First-principles data

* YMg2Au4Sn [R-3m]: r2SCAN interband contribution to ε_2 at 3 eV 11, interband contribution to ε_2 at 5 eV 4.4
* C2 Cu1 Hf4 Sn1 [P-6m2]: r2SCAN mean net atomic charge of Hf from Bader analysis 1.67 e, mean net atomic charge of Cu from Bader analysis -1.22 e, mean net atomic charge of Sn from Bader analysis -0.98 e, mean net atomic charge of C from Bader analysis -2.23 e
* Cr1 F12 Li6 [R-3]: r2SCAN computed direct band gap 0.72 eV
* boron monoselenide (BSe) [P-3m1]: r2SCAN+rVV10 B/G ratio 1.46, speed of sound (longitudinal) 4.56 km s⁻¹, transverse elastic wave velocity v_t 2.73 km s⁻¹, average sound speed v_avg 3.02 km s⁻¹, Debye temperature T_D 354 K, minimum lattice contribution to the thermal conductivity 0.86 W m⁻¹ K⁻¹
* KInTe2 [I4/mcm]: r2SCAN+rVV10 main component V_zz of the EFG tensor at K 1.23 ×10²¹ V/m², η of the EFG at K 0.00, magnitude of e²qQ/h at the K site 1.80 MHz, highest nuclear quadrupole resonance frequency of potassium 0.899 MHz, main component V_zz of the EFG tensor at In -2.47 ×10²¹ V/m², η of the EFG at In 0.00
* TiCoSn [Pnma]: r2SCAN Sn 5p orbital occupancy per atom 3.2, occupied Sn 5p band center relative to the Fermi level -3.41 eV
* Sb1 Sr1 Zn1 [C2/m]: r2SCAN+rVV10 B/G ratio 2.09, speed of sound (longitudinal) 3.66 km s⁻¹, transverse elastic wave velocity v_t 1.98 km s⁻¹, average sound speed v_avg 2.21 km s⁻¹, Debye temperature T_D 214 K, minimum lattice contribution to the thermal conductivity 0.45 W m⁻¹ K⁻¹
* La3 Pt1 Zn3 [Imm2]: r2SCAN interband contribution to ε_2 at 3 eV 8.5, interband contribution to ε_2 at 5 eV 5.8